DFT results

According to GGA-PBEsol, a thin film exposing the (10-11) face of Na$_{2}$Li$_{2}$PbSb$_{2}$ (approximately 8 Å thick, indexed in the ordered unit cell, with In on the outermost Li sites) has a mean nearest-neighbour distance of 2.986 Å, a distance between the outermost atomic planes of 7.529 Å and a shortest interatomic distance between a substituted site and the remainder of the film of 2.940 Å.
According to HSE, a Ti dopant on an Y site in y-Y$_{2}$Si$_{2}$O$_{7}$ (substitution level 1/8) has a calculated largest spacing between adjacent energy levels near the Fermi level of 3.369 eV, a calculated E$_{gap}$ (HOMO-LUMO) of 3.369 eV, a total spin moment m$_{s}$ of the cell of 1 μB and a largest local spin magnetic moment μ$_{spin}$ of 0.782 μB.
According to r2SCAN+SOC, a neutral Ag vacancy in HfRh2Ag (P4/mmm) (32-atom cell) has a DOS near E$_{F}$ (about ±0.4 eV) of 0.853 states/eV per atom.
At the PET-OMat-S (machine-learned potential) level, stannite CuZn$_{2}$InS$_{4}$ shows a ΔE$_{f}$ of -0.65 eV/atom.
At the PBEsol+D3 level, the (001) surface of GaP (P42/mnm) (5.8 Å film) (remark: doubtful: it includes the strain energy of another functional's geometry) shows a surface energy γ of 1.03 J/m^2. As measured, GaP (F-43m) has a surface energy of 1.5 J/m² (single crystal, (110) face, indentation bend fracture).
According to r²SCAN, a neutral Zn antisite on the Al site in Ca$_{5}$Zn$_{2}$Al (Fmmm) (32-atom simulation cell, with respect to the elemental phases) has a ΔE$_{f}$ of 0.22 eV.
According to HSE, the (110) surface of VW2Ge3Si3 (I4mm) (4.6 Å film) (remark: doubtful: it includes the strain energy of another functional's geometry) has a surface energy γ of 2.02 J/m^2.
According to r²SCAN, the (0 1 0) face of LiO$_{3}$ (Imm2) (5.0 Å thick) has a surface energy γ of 0.50 J/m^2.